Compound  System  Theory  Highest stable charge q [e]
zinc-blende Ge0.5Si0.5  Sr-on-Si substitution (SrSi)  HSE  1